First-principles data

With transition-state theory on HSE06-D3(BJ)//r²SCAN+rVV10, we obtain for HfCl4 adsorbed on a full inhibitor layer of (dimethylamino)trimethylsilane (bound by SiMe3(NMe2) + H* → SiC3H9* + C2H7N; 3.1 per nm²), less one molecule per cell, on hydroxylated monoclinic HfO₂(1̄11) slab with a terminal OH density of 2.3 nm⁻² and a bridging OH density of 2.3 nm⁻² (1.31 nm² supercell) (remark: not checked against measurements; the reference layer relaxed to a lower form; with estimated vibrations) an activation energy for molecular desorption from the Arrhenius equation at 250 °C of 2.75 eV, a 150 °C rate constant for desorption as the intact molecule, as log10(k/s⁻¹) of -13.7, a 250 °C rate constant for desorption as the intact molecule, as log10(k/s⁻¹) of -7.5 and a 350 °C rate constant for desorption as the intact molecule, as log10(k/s⁻¹) of -3.2. Calculations on the reaction Mo(MeCp)(CO)2(NO) → Mo(MeCp)(CO)(NO)* + CO (Mo(MeCp)(CO)2(NO) = dicarbonyl(methylcyclopentadienyl)(nitrosyl)molybdenum) at a full inhibitor layer of bis(dimethylamino)dimethylsilane (bound by SiMe2(NMe2)2 + H* → SiC4H12N* + C2H7N; 2.1 per nm²), less one molecule per cell, on a-SiO₂ (4.1 OH/nm²) (1.45 nm² supercell) with HSE06-D3(BJ)//r²SCAN+rVV10 (remark: not checked against measurements; one patch of a glass that a learned potential made; the reference layer relaxed to a lower form; the slab has a lower form) yield a ΔETS (vs. separated reactants) of 1.29 eV, a surface reaction barrier starting from the adsorbed state of 2.14 eV, a transition-state energy difference between the inhibited and uninhibited surfaces (inhibited − uninhibited, each at its best site) of 0.51 eV, a reaction energy with the products still adsorbed, referenced to the separated reactants of 1.21 eV and a ΔE, separated reactants → separated products of 1.17 eV.